formula	case	functional	remark	result
free-standing α-PbO2-type (Pbcn) SnO2(100) slab with 2 cation layers	indices in the a, b, c = 4.7, 5.7, 5.2 Å setting, adsorbate-free	r²SCAN+rVV10	not checked against measurements	average bond length of 2-fold coordinated surface O 1.96 Å; average Bader charge of 2-fold coordinated surface O -1.15 e; average bond length of 3-fold coordinated surface O 2.07 Å; average Bader charge of 3-fold coordinated surface O -1.29 e
a free-standing (111) film of 4 cation layers cut from brookite (Pbca) TiO2	indexed on a 9.2 × 5.4 × 5.1 Å cell, with 7 H2O taken up on each face per 74 Å² cell	r²SCAN+rVV10	not checked against measurements	average bond length of 2-fold coordinated surface O 1.86 Å; average Bader charge of 2-fold coordinated surface O -1.12 e; average bond length of 3-fold coordinated surface O 1.96 Å; average Bader charge of 3-fold coordinated surface O -1.18 e; mean cation–OH bond distance for 1-fold coordinated OH at the surface 1.92 Å; mean net Bader charge of OH attached to 1 cation at the surface -0.61 e